## sodium molybdenum sulfide (NaMo₃S₃) in #12
r²SCAN+rVV10 results
mean atomic volume: 20.1 Å³ per atom